Calculated properties

tetragonal magnesium cyanamide(110) surface (I-42d) (thickness t = 9.5 Å) was studied in HISS (remark: doubtful: the cells may differ in a second way, such as a distortion that only some of them made, so their differences needn't come from the stated change), where its electron affinity (EA) equals 1.8 eV.
orthorhombic barium silver hafnium selenide BaAg2HfSe4(010) surface (I222) (thickness t = 11.4 Å) was studied in r2SCAN meta-GGA, where its electron affinity (EA) equals 4.0 eV.
orthorhombic zirconium tin telluride ZrSnTe4(110) surface (Imma) (thickness t = 11.2 Å) was studied in r2SCAN meta-GGA, where its electron affinity (EA) equals 5.3 eV.
monoclinic gold aluminum sulfide AuAlS2(001) surface (C2/c) (thickness t = 11.7 Å) was studied in r2SCAN+SOC, where its electron affinity (EA) equals 3.9 eV.
Within TASK, a sheet of rhombohedral Bi2Se2Te (R3m) (2 monolayers) (remark: doubtful) is found to have an electron affinity (EA) of 3.9 eV.
Within TM, rhombohedral sodium yttrium thallium chloride NaYTl2Cl6(10-10) surface (R-3) (thickness t = 8.7 Å) is found to have an electron affinity (EA) of 2.7 eV.
monoclinic MnBiS2Br(100) surface (C2/m) (thickness t = 12.5 Å) was studied in DFT-LDA (remark: not the ground state), where its electron affinity (EA) equals 4.2 eV.
trigonal Cs3F2Cl(10-10) surface (P-3m1) (thickness t = 11.4 Å) was studied in DFT-LDA, where its electron affinity (EA) equals 1.7 eV.
trigonal manganese zinc oxide Mn2ZnO6(10-11) surface (P-31m) (thickness t = 11.9 Å) was studied in HSE06 hybrid DFT (remark: doubtful), where its electron affinity (EA) equals 7.3 eV.
The (010) surface of MgTe2 (Pnnm) (14.1 Å film) was studied in r2SCAN meta-GGA, where its electron affinity (EA) equals 4.0 eV.
A (110) film of magnesium zinc telluride MgZnTe2 (~11 Å thick, outermost Te replaced by S) was studied in HSE06 hybrid DFT, where its electron affinity (EA) equals 3.5 eV.
Within r2SCAN+D3(BJ), a sheet of hexagonal platinum disulfide (P63mc) (layer number N = 1) is found to have an electron affinity (EA) of 4.6 eV.